First-principles data

Sc2HO (space group #141) | r²SCAN | net moment: 0.00 μB/atom